crystal  symmetry  case  functional  remark  result  measured
rhombohedral ZrNb₂MnFe₄  R3m, rhombohedral  -  DFT-r2SCAN  -  volume 14.6 Å³ per atom  -
tetragonal ZnSnP₂  P-4m2, tetragonal  -  DFT-r2SCAN  -  energy to give off solid Zn 0.95 eV per Zn atom; mass that the first step gives off as Zn 24.5 %  -
orthorhombic Sb  Cmce, orthorhombic  (010)-oriented surface  r²SCAN+D4  -  work function 4.15 eV  Sb (amorphous): work function 4.55 eV
CuRuO4  P2/c  -  r²SCAN+rVV10  -  density 6.38 g/cm³; cohesive energy 4.62 eV/atom; states at Fermi level 0.246 per eV per atom  -
triclinic K₂Co₂Si₂O₇(O₂)  P-1, triclinic  -  DFT-r2SCAN  -  net moment 0.00 μB per atom  -
monoclinic Cr₇N  C2/m, monoclinic  -  DFT-r2SCAN  -  density 6.46 g/cm³; energy above competing phases 112 meV/atom; cohesive energy 3.75 eV/atom; states at Fermi level 0.45 per eV per atom  -
triclinic SnGeSiS₆  P1, triclinic  -  r²SCAN+rVV10  -  energy of formation -0.55 eV per atom  -
trigonal Y₃N  P3m1, trigonal  -  DFT-r2SCAN  -  energy of formation -0.95 eV per atom  -
hexagonal Mo₂ReC₃  P-62m, hexagonal  -  DFT-r2SCAN  -  shear modulus 283.9 GPa; Young's modulus 686 GPa  -
monoclinic Ti₂RuO₅  C2/c, monoclinic  -  r²SCAN+U  -  energy of formation -2.61 eV per atom  -
tetragonal CuNbPtS₄  I-4, tetragonal  (110)-oriented surface  DFT-r2SCAN  may be polar  surface energy 0.62 J/m²  -
orthorhombic K₃Na₂SiP₃  Cmce, orthorhombic  -  LAK  -  density 2.07 g/cm³; energy above competing phases 3 meV/atom  -